Calculated properties

With r²SCAN, we obtain for Mn at the (11-23)[1-100] symmetric tilt grain boundary in hcp Ru (substituting for Ru 0.6 Å from the boundary plane, one solute atom per 0.83 nm²) (remark: this method missed its lab check) a segregation energy from a substitutional site in bulk Ru (negative if bound) of -0.43 eV.